Calculated properties

We ran harmonic transition-state theory on RPBE//rev-vdW-DF2 on CH2CHCCH* → CHCHCCH* + H* on Mo(110) and found that its base-10 logarithm of the forward reaction rate constant in s⁻¹ at 200 °C is 8.7, its base-10 logarithm of the forward reaction rate constant in s⁻¹ at 300 °C is 9.5, its base-10 logarithm of the forward reaction rate constant in s⁻¹ at 400 °C is 10.1, its 300 °C reverse rate constant per site at unit coverages, log10(k/s⁻¹) is 6.0 and its common logarithm of the reaction probability per molecule striking the surface from the gas at 300 °C is 0.0.

When RuF5* + Si* -> RuF4* + SiF* on Ru (0001) is calculated with harmonic transition-state theory on optB88-vdW//rev-vdW-DF2 (remark: the same calculation in rev-vdW-DF2 missed its lab check on barriers), the log10 of the forward rate constant in s⁻¹ at 200 °C, per site at unit coverages is 8.6, the log10 of the forward rate constant in s⁻¹ at 300 °C, per site at unit coverages is 9.4, the log10 of the forward rate constant in s⁻¹ at 400 °C, per site at unit coverages is 10.0 and the 300 °C reverse rate constant per site at unit coverages, log10(k/s⁻¹) is -6.0.

We ran harmonic transition-state theory on rev-vdW-DF2 on the reaction SiCl2N(CH3)2* → N(CH3)2* + SiCl2* on Si/Ti-terminated C54-TiSi2(131) (axes a < b < c) (remark: this method missed its lab check on barriers) and found that its base-10 logarithm of the forward reaction rate constant in s⁻¹ at 200 °C is 3.3, its base-10 logarithm of the forward reaction rate constant in s⁻¹ at 300 °C is 5.1, its base-10 logarithm of the forward reaction rate constant in s⁻¹ at 400 °C is 6.3 and its 300 °C reverse rate constant per site at unit coverages, log10(k/s⁻¹) is -1.1.

When the reaction AlClF2* → AlClF* + F* on Al-terminated γ-TiAl(110) is calculated with harmonic transition-state theory on rev-vdW-DF2 (remark: this method missed its lab check on barriers), the base-10 logarithm of the forward reaction rate constant in s⁻¹ at 200 °C is 5.9, the base-10 logarithm of the forward reaction rate constant in s⁻¹ at 300 °C is 7.2, the base-10 logarithm of the forward reaction rate constant in s⁻¹ at 400 °C is 8.1, the 300 °C reverse rate constant per site at unit coverages, log10(k/s⁻¹) is 10.7 and the common logarithm of the reaction probability per molecule striking the surface from the gas at 300 °C is 0.0.